Calculated properties

L21 Co₂NbAl was studied in r2SCAN, from the Fermi surface, where its average plasma frequency equals 3.03 eV.

Within r2SCAN, from the Fermi surface, SmCo2Si2 (I4/mmm) is found to have an average plasma frequency of 4.07 eV.

tetragonal RuCuBe₂ (P4/mmm, No. 123) was studied in r2SCAN, from the Fermi surface, where its average plasma frequency equals 5.89 eV.

orthorhombic TiNiSi was studied in r2SCAN, from the Fermi surface, where its average plasma frequency equals 1.03 eV.

Within r2SCAN, from the Fermi surface, Rh3Al5 (Cmmm) is found to have an average plasma frequency of 4.66 eV.

purple plague (AuAl₂) (Fm3̄m, No. 225) was studied in r2SCAN, from the Fermi surface, where its average plasma frequency equals 7.77 eV.

Within r2SCAN, from the Fermi surface, orthorhombic Sc₆Co₅ (Immm, No. 71) is found to have an average plasma frequency of 2.37 eV.

CaCuSb (P63/mmc) was studied in r2SCAN, from the Fermi surface, where its average plasma frequency equals 0.38 eV.

Within r2SCAN, from the Fermi surface, Gd2MgIr2 (P4/mbm) is found to have an average plasma frequency of 2.34 eV.

C15 YIr2 (Fd-3m) was studied in r2SCAN, from the Fermi surface, where its average plasma frequency equals 2.54 eV.

MoIr3 (P63/mmc) was studied in r2SCAN, from the Fermi surface, where its average plasma frequency equals 5.60 eV.

Fe2Co13 (P-1) was studied in r2SCAN, from the Fermi surface, where its average plasma frequency equals 6.53 eV.